crystal & space group & system & functional & remark & ²⁷Al Fermi contact coupling A$_{iso}$ [MHz] & ²⁷Al anisotropic hyperfine constant b (A∥ = a + 2b) [MHz] \\
\hline
wurtzite AlN & P63mc & Ge on Al's site next to Mg on Al's site, charge -1, spin 1/2, about C1 symmetry, nucleus: Al with 4 N at 1.83 to 1.91 Å, 3.21 Å from the atom with the most spin & HSE06 hybrid DFT & this charge is never the stable one; rough, as it's sensitive to the k-mesh; the isotropic part lacks core polarization & 12.7 & 1.40 \\
alpha-Al2O3 & R-3c & C on O's site next to Mg on Al's site, charge -1, spin 1, about C1 symmetry, nucleus: Al with 5 O at 1.85 to 2.00 Å and 1 C at 1.93 Å, 1.93 Å from the atom with the most spin & DD-PBE0 on HSE06 geometries & the isotropic part lacks core polarization & 26.0 & 5.21 \\